With HSE06 on r2SCAN geometries, we obtain for a Ga atom (bonded to 4 O; to 5 O without the defect; 3.74 Å from the defect) at an O vacancy holding one H (charge -1; as H on metal; the missing O was bonded to 2 In, 1 Ga and 1 Zn; nearest metals Zn at 1.6 Å, In at 2.0 Å, In at 2.7 Å, Ga at 3.3 Å and Zn at 3.4 Å) in amorphous InGaZnO4 of low density (5.53 g/cm³) (remark: such values missed their lab check; a learned potential made the glass; metals trap two of the electrons, and in HSE06 such forms are almost never as stable as charge +1; includes a lasting rearrangement of the glass) a quadrupole coupling C_Q of ⁷¹Ga of 33.3 MHz.
With r²SCAN, we obtain for a Ga atom (bonded to 5 O and 1 H; to 5 O without the defect; 1.76 Å from the defect) at interstitial H (charge -1; as H on metal; nearest metals Zn at 1.7 Å, Ga at 1.8 Å, In at 2.6 Å, Ga at 3.2 Å and Zn at 3.2 Å) in amorphous 3:1:2 indium-gallium-zinc oxide (remark: such values missed their lab check; a learned potential made the glass; usually not the lowest form at this charge) a quadrupole coupling C_Q of ⁷¹Ga of -11.3 MHz and a field-gradient asymmetry η of 0.87.
Calculations on a Ga atom (bonded to 4 O at 1.80 to 1.91 Å) in amorphous GaZnO_x (Ga/Zn = 2/1) (quenched, defect-free, sample ID 2) with HSE06 on r2SCAN geometries (remark: such values missed their lab check; a learned potential made the glass) yield a quadrupole coupling C_Q of ⁷¹Ga of -15.9 MHz.
Calculations on a Ga atom (bonded to 4 O; 3.42 Å from the defect) at an O vacancy (charge 0; the missing O was bonded to 3 Ga; nearest metals Ga at 1.4 Å, Ga at 1.6 Å, Ga at 2.1 Å, Ga at 3.0 Å and Ga at 3.4 Å) in amorphous Ga2O3 with LAK on r2SCAN geometries (remark: such values missed their lab check; a learned potential made the glass) yield a quadrupole coupling C_Q of ⁷¹Ga of -13.4 MHz.
Calculations on a Ga atom (bonded to 4 O; 3.69 Å from the defect) at interstitial H (charge +1; as a hydroxyl; nearest metals Zn at 2.3 Å, Zn at 2.6 Å, Zn at 2.6 Å, In at 2.7 Å and In at 2.8 Å) in amorphous 1:1:2 indium-gallium-zinc oxide with r²SCAN (remark: such values missed their lab check; a learned potential made the glass) yield a quadrupole coupling C_Q of ⁷¹Ga of 13.3 MHz and a field-gradient asymmetry η of 0.52.
With LAK on r2SCAN geometries, we obtain for a Ga atom (bonded to 4 O; 3.73 Å from the defect) at an O vacancy holding one H (charge -1; as H on metal; the missing O was bonded to 2 Ga and 2 Zn; nearest metals Ga at 1.5 Å, Ga at 1.6 Å, Zn at 1.9 Å, Zn at 2.4 Å and Zn at 2.9 Å) in amorphous GaZnO_x (Ga/Zn = 1/1) (remark: such values missed their lab check; a learned potential made the glass; metals trap two of the electrons, and in HSE06 such forms are almost never as stable as charge +1) a quadrupole coupling C_Q of ⁷¹Ga of 22.7 MHz.
Calculations on a Ga atom (bonded to 4 O at 1.84 to 1.91 Å) in amorphous 1:2:1 indium-gallium-zinc oxide (quenched, defect-free, sample ID 2) with LAK on r2SCAN geometries (remark: such values missed their lab check; a learned potential made the glass) yield a quadrupole coupling C_Q of ⁷¹Ga of -13.4 MHz.
With r²SCAN, we obtain for a Ga atom (bonded to 4 O; 2.80 Å from the defect) at an O vacancy holding one H (charge -1; as H on metal; the missing O was bonded to 1 In and 2 Ga; nearest metals Ga at 1.8 Å, Ga at 2.0 Å, Ga at 2.8 Å, In at 3.0 Å and Zn at 3.3 Å) in amorphous In-Ga-Zn oxide (In:Ga:Zn = 1:3:2) (remark: such values missed their lab check; a learned potential made the glass; metals trap two of the electrons, and in HSE06 such forms are almost never as stable as charge +1; includes a lasting rearrangement of the glass) a quadrupole coupling C_Q of ⁷¹Ga of -15.6 MHz and a field-gradient asymmetry η of 0.52.